DFT results

formula	symmetry	case	theory	ionization energy [eV]
NaSnBr₃	Cmc2₁, orthorhombic	isolated sheet, 2L	DFT-LDA	6.5